Calculated properties

BeGeAs2 [I-42d], Ni on Ge's site; r²SCAN with HSE06 band edges; acceptor ionization energy (-/0): 0.29 eV; E_CBM - E(-/0): 1.01 eV; E(2-/-) - E_VBM: 0.94 eV; E_CBM - E(2-/-): 0.35 eV
MgZnSe2 [Pmn21], interstitial H, in the growth that favours it most; r²SCAN+rVV10 with HSE06 band edges; ΔH_f (E_F = E_VBM + E_g/2): 1.99 eV
CuAlSnSe4 [I-4, No. 82], interstitial H, in the growth that favours it most; r²SCAN+rVV10 with HSE06 band edges (remark: further charges may be stable); ΔE_f(q = +1) with the Fermi energy at the VBM: 0.66 eV; ΔE_f(q = 0) with the Fermi energy at the VBM: 1.94 eV; ΔE_f(q = -1) with the Fermi energy at the VBM: 3.04 eV
TaNbCSe2 [P3m1, No. 156]; r²SCAN+rVV10; strain ε of the layer when freed from the bulk: 0.0 %; interlayer spacing in the crystal: 9.07 Å; shortest interlayer contact: 3.73 Å
(101) Na4CoO4 surface [P-1, No. 2], top layer Na, then NaO; r²SCAN+U; site-projected magnetic moment of the outermost O atoms: 0.39 μ_B; site-projected magnetic moment of the outermost Co atoms: 2.99 μ_B
MgO [Fm-3m], Al on Mg's site next to B on Mg's site; DFT-HSE06 (remark: Al_Mg–B_Mg(-3) can rearrange into a lower defect; Al_Mg–B_Mg(-3) has rearranged away from the named sites; the host may rearrange around Al_Mg–B_Mg(-3); some electrons of Al_Mg–B_Mg(-3) may be the host's own; Al_Mg–B_Mg can rearrange into a lower defect); metastable E(3-/2-) - E_VBM: 6.29 eV; metastable E_CBM - E(3-/2-): 0.25 eV
Rb6InP3S14 [C2/c], S vacancy, site 8f at 0.04 0.48 0.13, in the growth that favours it most; r²SCAN+rVV10 with HSE06 band edges (remark: From another starting structure this defect rearranged the whole cell, so a lower form exists, its energies are upper limits, and its levels may be wrong); ΔH_f (E_F = E_VBM + E_g/2): 0.10 eV
(010) NdTe2Se surface [Cmcm, No. 63], top layer 2 Te, then Nd; r²SCAN+rVV10; WF: 4.9 eV
zinc-blende silicon carbide, interstitial Pt; DD-RSH-CAM (remark: further charges may be stable); zero-phonon line (ZPL) for hole capture at q = 0: 1.36 eV; reorganisation energy λ for hole capture by a centre of charge 0: 0.32 eV; avg. phonon energy (h⁺ capture at q = 0): 71 meV; lower-bound Huang-Rhys factor for capture of a hole by the defect with charge 0: 4.5; classical energy barrier for hole capture by multiphonon emission at charge 0: 0.85 eV; photoluminescence peak energy for radiative recombination of a valence-band hole with the defect in charge state 0: 1.04 eV
(1-11) CuRuF6 surface [P-1, No. 2], top layer half a plane of F, then 2 F and CuRu, from the bulk band edges; DFT-r2SCAN; E_vac − E_CBM: 6.9 eV
ZrSe3 [P21/m], Sb on Se's site, site 2e at 0.61 0.25 0.83; r²SCAN+rVV10 with HSE06 band edges; E(2+/3+) - E_VBM: 0.03 eV; E_CBM - E(2+/3+): 1.02 eV; E(+/2+) - E_VBM: 0.14 eV; E_CBM - E(+/2+): 0.90 eV; E(0/+) - E_VBM: 0.29 eV; donor ionization energy (0/+): 0.75 eV
Ba3(BO3)2 [R-3c], (0001) surface, ending in BO3 over 3 Ba, from the bulk band edges; DFT-r2SCAN; E_vac − E_CBM: -0.6 eV
Mg2GaPN4 [Pmn2_1, No. 31], substitutional Si impurity at the Ga site, in the growth that favours it most; r²SCAN with HSE06 band edges; ΔE_f(q = +1) with the Fermi energy at the VBM: -1.33 eV; ΔE_f(q = -1) with the Fermi energy at the VBM: 5.37 eV
3R-silver nickelate; r²SCAN+U; Ni–O nearest-neighbor distance: 1.97 Å; Ag–O nearest-neighbor distance: 2.06 Å
ZnSc2S4 [Fd-3m], (100) surface, ending in half a plane of Zn over Sc2S4, from the bulk band edges; DFT-HSE06; E_vac − E_CBM: 4.9 eV
AlN [P63mc], Sb migration by the interstitial mechanism, wurtzite, charge -1; DFT-HSE06 (remark: r2SCAN's barrier changed by +0.52 eV from the smaller supercell to the larger, so it may not be converged in the cell's size); migration barrier in the (0 0 1) plane: 2.21 eV